Computed values

## W(110) (clean surface), surface W atom (bonded to 10 W, and to C of the adsorbate; level with the adsorbate-free surface's top heavy atom) beside intact adsorbed C2H4, coverage 0.88 × 10¹⁴ cm⁻²
PBEsol ΔSCF on r²SCAN+rVV10 geometries results
remark: its lab check passed, but had no case like this
E$_{B}$(W 4f7/2) (E$_{F}$ = 0, calibrated to one experimental line): 31.29 eV
E$_{B}$(W 4f7/2) − E$_{B}$(substrate W 4f7/2): -0.10 eV